crystal & space group & system & measured & method & remark & result \\
\hline
SiSSe & I2₁2₁2₁ & - & - & PET-OMAD-S (machine-learned potential) & - & K0 25 GPa \\
Si₃Te₄ & R3̄m & - & - & optB86b-vdW & doubtful & electronic DOS in a window of about ±0.2 eV centered on the Fermi energy 0.436 states/eV per atom \\
Fe₃PdC & Pm3̄m & - & - & HISS & - & lowest ω_opt(Γ) (< 0 if imaginary) 134.7 cm⁻¹ \\
SrHg₃Ga & I4mm & uniaxial strain ∥ [100]: +0.75% & - & HSEsol & - & electronic DOS in a window of about ±0.2 eV centered on the Fermi energy 0.364 states/eV per atom; E_strain 0.280 meV per atom; uniaxial stress (+ tensile, − compressive) 0.485 GPa \\
ZnIn2S2Se2 & P1 & at 4 GPa & - & DFT-r2SCAN & without LO-TO splitting & highest optical phonon frequency at Γ 335 cm⁻¹ \\
Cu₂GaAlSe₄ & I4̄ & +5.4% shear deformation between [110] and [001] & - & DFT-PBEsol & - & E_strain 8.034 meV per atom; shear stress σs 2.224 GPa \\
L12 FePd₃ & Pm3̄m & - & band gap 0 eV (a metal, no gap) & OFR2 & - & theoretical band-gap energy 0.00 eV \\
Sr₂IrRhN₂ & Pmmm & - & - & r²SCAN+SOC & - & formation enthalpy -0.68 eV per atom \\
Sn₃GeSe₄ & Pm & uniaxial strain ∥ [010]: -0.75% & - & r²SCAN+rVV10 & without LO-TO splitting & highest optical phonon frequency at Γ 212 cm⁻¹ \\
GaZn2Ge & R3m & on the lattice of GaAl2Ge & - & DFT-r2SCAN & - & mean nearest-neighbour distance 2.651 angstrom; average nearest-neighbor distance at the 7-coordinate Zn site 2.676 angstrom \\
Mg₂CdC₃N₆ & C2/m & - & - & PET-OMAD-S (machine-learned potential) & - & cell volume per atom 11.5 A^3/atom \\
ScIn₂N₃ & P3̄m1 & under biaxial strain of -0.5% in the (0001) plane & - & MS2 & - & E_strain 1.008 meV per atom; average in-plane normal stress (+ tensile, − compressive) -2.092 GPa \\
BaIn2 & Imma & -0.75% biaxial strain in the (001) plane & - & DFT-PBEsol & - & lowest ω_opt(Γ) (< 0 if imaginary) 60.08 cm⁻¹ \\
Zr₂Ti₂PbGa & I4mm & - & - & vdW-DF-C09 & doubtful: it includes the strain energy of another functional's geometry & formation enthalpy -0.31 eV per atom \\
K2MgCdBi2 & P-4m2 & - & - & GW (G0W0@r²SCAN) & - & theoretical band-gap energy 0.55 eV \\
Na₂ThAs₂ & P3̄m1 & - & - & PBEsol+D4+SOC & - & elastic stiffness c33 62.92 GPa; elastic stiffness c44 27.97 GPa; isotropic Poisson ratio (VRH) 0.253; polycrystalline longitudinal elastic wave velocity vl 3.926 km/s; polycrystalline transverse sound velocity 2.257 km/s; Debye temperature from elastic constants 254.1 K \\
LuNbO4 & Cmc21 & - & - & DFT (LDA) & - & electron band mass 1.44 m_0 \\
TiRhAl₂ & P4/mmm & same cell size and shape as TiAgAl₂ & - & OFR2 & - & electronic DOS in a window of about ±0.2 eV centered on the Fermi energy 0.658 states/eV per atom; mean Fermi velocity ⟨vF⟩ 3.689 10⁵ m/s \\
HfPdAgAl & F4̄3m & - & - & HISS+SOC & - & cell volume per atom 16.9 A^3/atom \\
MgHfCu₂Ga₂ & P3̄m1 & - & - & DFT-PBEsol & - & cell volume per atom 15.7 A^3/atom \\
MgPtP & P6̄m2 & - & - & optB88-vdW & - & lowest ω_opt(Γ) (< 0 if imaginary) 141.4 cm⁻¹ \\
HgPb3Se4 & P-43m & - & - & DFT (LDA) & - & formation enthalpy -0.16 eV per atom \\
TiPt₂Se₄Te₂ & P3̄m1 & uniaxial strain ∥ [112̄0]: +1% & - & rVV10 & - & electronic DOS in a window of about ±0.2 eV centered on the Fermi energy 0.405 states/eV per atom; spin polarization near the Fermi level 52.76 %; largest local spin magnetic moment μ_spin 0.319 μB; E_strain 0.685 meV per atom; uniaxial stress (+ tensile, − compressive) 0.894 GPa \\
MgInBr₂Cl & P4/mmm & uniaxial strain ∥ [110]: +1% & - & revM11 & - & theoretical band-gap energy 8.31 eV \\